LAK on r²SCAN geometries gives an O atom (bonded to 1 In and 2 Ga; to 2 In and 1 Ga without the defect; 3.11 Å from the defect) at an O vacancy holding one H (charge +1; as H on metal; the missing O was bonded to 1 In, 2 Ga and 1 Zn; nearest metals Ga at 2.0 Å, Ga at 2.2 Å, Zn at 2.2 Å, In at 2.6 Å and Ga at 2.9 Å) in In-Ga-Zn oxide (amorphous, 2:3:1 metal atomic ratio) (remark: such values missed their lab check; a learned potential made the glass; includes a lasting rearrangement of the glass) a nuclear quadrupole coupling constant C_Q of ¹⁷O of 4.64 MHz.
HSE06 on r²SCAN geometries predicts that an O atom (bonded to 2 In, 1 Ga and 1 Zn; 2.65 Å from the defect) at an O vacancy holding one H (charge -1; as H on metal; the missing O was bonded to 2 In and 2 Zn; nearest metals In at 1.7 Å, Zn at 1.8 Å, In at 2.1 Å, Zn at 2.3 Å and Ga at 3.4 Å) in amorphous InGaZnO4 of low density (5.24 g/cm³) (remark: such values missed their lab check; a learned potential made the glass; it may ionize in a larger cell; metals trap two of the electrons, and in HSE06 such forms are almost never as stable as charge +1; the sign means little, as η is near 1) has a nuclear quadrupole coupling constant C_Q of ¹⁷O of -2.14 MHz.